| crystal | theory | remark | log10(k_d/s⁻¹) for desorption at 200 °C | log10(k_d/s⁻¹) for desorption at 300 °C | log10(k_d/s⁻¹) for desorption at 400 °C |
|---|---|---|---|---|---|
| CH₂CCHNH₂ adsorbate on Al/Cu-terminated θ-phase CuAl₂(101) | detailed balance with unit sticking on r²SCAN+rVV10//rev-vdW-DF2 | the same calculation in rev-vdW-DF2 missed its lab check on binding energies | -8.5 | -3.7 | -0.3 |
| HCN adsorbed on Al/Cu-terminated η2-CuAl(001) (axes b < c < a) | detailed balance with unit sticking on rev-vdW-DF2 | this method missed its lab check on binding energies | 2.2 | 4.6 | 6.4 |
| Rh(100) with adsorbed AlCl₃ | detailed balance with unit sticking on optB88-vdW//rev-vdW-DF2 | the same calculation in rev-vdW-DF2 missed its lab check on binding energies | -8.4 | -4.2 | -1.2 |
| CH₃CHCHC(CH₃)O surface species on a Ni₂Al₃(10-11) slab with aluminum termination | detailed balance with unit sticking on optB88-vdW//rev-vdW-DF2 | the same calculation in rev-vdW-DF2 missed its lab check on binding energies | -15.3 | -9.4 | -5.2 |
| atomic Br adsorbed on Al-terminated D023-ZrAl3(110) | detailed balance with unit sticking on rev-vdW-DF2 | this method missed its lab check on binding energies | -24.1 | -17.5 | -12.8 |
| cyclo-CH₂CH₂CH₂CH₂CHCH/Ti₅Si₃(0001) (Si/Ti termination) | detailed balance with unit sticking on optB88-vdW//rev-vdW-DF2 | the same calculation in rev-vdW-DF2 missed its lab check on binding energies; the program warned about an electronic state | -0.5 | 2.7 | 5.0 |